With RPBE//rev-vdW-DF2, we obtain for the elementary step TiI₄* + SiCl₃* → TiI₃* + SiCl₃I* on Si-terminated C54-TiSi₂(111) (remark: close to its periodic image, so may depend on the cell's size; only an estimate, as no saddle converged; further bonds break past the saddle) an activation barrier from reactants adsorbed at infinite separation of 1.09 eV.